DFT results

Compound & Symmetry & System & Method & Remark & Result \\
\hline
NiSi2 & Fm-3m, No. 225 & Si lattice sites left vacant at random, concentration 9% on the silicon sublattice, 5.8 per 100 sites overall & PBEsol & - & root-mean-square displacement of atoms from their ideal lattice positions 0.06 Å; largest principal strain against the perfect crystal at equal volume (in any cell, uncertain by up to 2 points) 0.4 % \\
MoSi2 & I4/mmm, No. 139 & Mo lattice sites left vacant at random, concentration 37% on the molybdenum sublattice, 12.2 per 100 sites overall & PBEsol & many defects may have changed form on relaxing & root-mean-square displacement of atoms from their ideal lattice positions 0.29 Å; largest principal strain against the perfect crystal at equal volume (in any cell, uncertain by up to 2 points) 2.9 % \\
TaN & P-6m2, No. 187 & C randomly substituted for N, concentration 6% on the nitrogen sublattice, 2.9 per 100 sites overall & PBEsol & - & root-mean-square displacement of atoms from their ideal lattice positions 0.01 Å; largest principal strain against the perfect crystal at equal volume (in any cell, uncertain by up to 2 points) 0.2 % \\
TiAl & P4/mmm, No. 123 & Al randomly substituted for Ti, concentration 24% on the titanium sublattice, 11.8 per 100 sites overall & PBEsol & - & root-mean-square displacement of atoms from their ideal lattice positions 0.07 Å; largest principal strain against the perfect crystal at equal volume (in any cell, uncertain by up to 2 points) 0.4 % \\
RuSi & Pm-3m, No. 221 & Ru randomly substituted for Si, concentration 6% on the silicon sublattice, 2.8 per 100 sites overall & PBEsol & - & root-mean-square displacement of atoms from their ideal lattice positions 0.10 Å; largest principal strain against the perfect crystal at equal volume (in any cell, uncertain by up to 2 points) 0.9 % \\
Mo3Si & Pm-3n, No. 223 & Si randomly substituted for Mo, concentration 4% on the molybdenum sublattice, 3.1 per 100 sites overall & PBEsol & - & root-mean-square displacement of atoms from their ideal lattice positions 0.04 Å; largest principal strain against the perfect crystal at equal volume (in any cell, uncertain by up to 2 points) 0.3 % \\
ScAl & Pm-3m, No. 221 & disorder due to antisite defects, S_LRO = 0.75, versus 1 for the ordered crystal and 0 for random site occupancy & PBEsol & - & root-mean-square displacement of atoms from their ideal lattice positions 0.25 Å; largest principal strain against the perfect crystal at equal volume (in any cell, uncertain by up to 2 points) 2.4 % \\
RhAl & Pm-3m & randomly placed Ru atoms on Rh sites, 6.1 per 100 lattice sites, or 12% of the Rh sites & PBEsol & - & root-mean-square displacement of atoms from their ideal lattice positions 0.02 Å; largest principal strain against the perfect crystal at equal volume (in any cell, uncertain by up to 2 points) 0.1 % \\
Ni2Si & Pnma & randomly placed Si atoms on Ni sites, 6.2 per 100 lattice sites, or 9% of the Ni sites & PBEsol & - & root-mean-square displacement of atoms from their ideal lattice positions 0.22 Å; largest principal strain against the perfect crystal at equal volume (in any cell, uncertain by up to 2 points) 2.9 % \\
Mo5Si3 & I4/mcm & randomly placed Mo atoms on Si sites, 6.2 per 100 lattice sites, or 17% of the Si sites & PBEsol & - & root-mean-square displacement of atoms from their ideal lattice positions 0.10 Å; largest principal strain against the perfect crystal at equal volume (in any cell, uncertain by up to 2 points) 0.3 % \\
W & Im-3m, No. 229 & C atoms randomly occupying interstitial sites, 3.0 defects per 100 lattice sites & PBEsol & - & root-mean-square displacement of atoms from their ideal lattice positions 0.11 Å; largest principal strain against the perfect crystal at equal volume (in any cell, uncertain by up to 2 points) 0.7 %; average number of tungsten atoms coordinating an interstitial 6 \\
NbSi2 & P6222, No. 180 & Si lattice sites left vacant at random, concentration 18% on the silicon sublattice, 12.2 per 100 sites overall & PBEsol & many defects may have changed form on relaxing; not fully relaxed & root-mean-square displacement of atoms from their ideal lattice positions 0.32 Å; largest principal strain against the perfect crystal at equal volume (in any cell, uncertain by up to 2 points) 2.1 % \\
Pt2Al3 & P-3m1 & randomly placed Al vacancies, 6.0 per 100 lattice sites, or 10% of the Al sites & PBEsol & - & root-mean-square displacement of atoms from their ideal lattice positions 0.10 Å; largest principal strain against the perfect crystal at equal volume (in any cell, uncertain by up to 2 points) 1.1 % \\
W2N & I41/amd, No. 141 & Cl randomly substituted for N, concentration 19% on the nitrogen sublattice, 6.2 per 100 sites overall & PBEsol & the lattice partly rebuilt itself on relaxing; a cell changed shape, which a film might not allow; not fully relaxed & root-mean-square displacement of atoms from their ideal lattice positions 0.38 Å; largest principal strain against the perfect crystal at equal volume (in any cell, uncertain by up to 2 points) 5.8 % \\
Ru2Al3 & I4/mmm, No. 139 & Ru lattice sites left vacant at random, concentration 30% on the ruthenium sublattice, 12.0 per 100 sites overall & PBEsol & - & root-mean-square displacement of atoms from their ideal lattice positions 0.13 Å; largest principal strain against the perfect crystal at equal volume (in any cell, uncertain by up to 2 points) 2.7 % \\
Ta2N & P-3m1, No. 164 & Mo randomly substituted for Ta, concentration 18% on the tantalum sublattice, 12.1 per 100 sites overall & PBEsol & a cell changed shape, which a film might not allow & root-mean-square displacement of atoms from their ideal lattice positions 0.10 Å; largest principal strain against the perfect crystal at equal volume (in any cell, uncertain by up to 2 points) 13.2 % \\
ZrN & Fm-3m, No. 225 & N lattice sites left vacant at random, concentration 12% on the nitrogen sublattice, 5.8 per 100 sites overall & PBEsol & - & root-mean-square displacement of atoms from their ideal lattice positions 0.04 Å; largest principal strain against the perfect crystal at equal volume (in any cell, uncertain by up to 2 points) 0.2 % \\
CoSi & P213, No. 198 & P randomly substituted for Si, concentration 12% on the silicon sublattice, 6.2 per 100 sites overall & PBEsol & - & root-mean-square displacement of atoms from their ideal lattice positions 0.04 Å; largest principal strain against the perfect crystal at equal volume (in any cell, uncertain by up to 2 points) 0.2 % \\
Mo2N & I41/amd & randomly placed Mo vacancies, 6.2 per 100 lattice sites, or 9% of the Mo sites & PBEsol & the perfect host distorts too; even the perfect host changes shape in PBEsol, so it may not keep this structure & root-mean-square displacement of atoms from their ideal lattice positions 0.10 Å; largest principal strain against the perfect crystal at equal volume (in any cell, uncertain by up to 2 points) 1.9 % \\
VSi2 & P6222, No. 180 & Si lattice sites left vacant at random, concentration 9% on the silicon sublattice, 5.8 per 100 sites overall & PBEsol & - & root-mean-square displacement of atoms from their ideal lattice positions 0.08 Å; largest principal strain against the perfect crystal at equal volume (in any cell, uncertain by up to 2 points) 0.4 % \\
Al3Zr & I4/mmm, No. 139 & O atoms randomly occupying interstitial sites, D0_23 structure, 5.8 defects per 100 lattice sites & PBEsol & - & root-mean-square displacement of atoms from their ideal lattice positions 0.10 Å; largest principal strain against the perfect crystal at equal volume (in any cell, uncertain by up to 2 points) 1.5 %; average number of aluminum atoms coordinating an interstitial 3; average number of zirconium atoms coordinating an interstitial 0.9 \\
WSi2 & I4/mmm, No. 139 & Si lattice sites left vacant at random, concentration 18% on the silicon sublattice, 12.2 per 100 sites overall & PBEsol & a cell changed shape, which a film might not allow & root-mean-square displacement of atoms from their ideal lattice positions 0.16 Å; largest principal strain against the perfect crystal at equal volume (in any cell, uncertain by up to 2 points) 4.2 % \\
CuAl & C2/m & randomly placed Cu vacancies, 6.0 per 100 lattice sites, or 12% of the Cu sites & PBEsol & - & root-mean-square displacement of atoms from their ideal lattice positions 0.12 Å; largest principal strain against the perfect crystal at equal volume (in any cell, uncertain by up to 2 points) 1.0 % \\
HfSi & Pnma, No. 62 & Hf lattice sites left vacant at random, concentration 12% on the hafnium sublattice, 6.2 per 100 sites overall & PBEsol & - & root-mean-square displacement of atoms from their ideal lattice positions 0.08 Å; largest principal strain against the perfect crystal at equal volume (in any cell, uncertain by up to 2 points) 1.8 % \\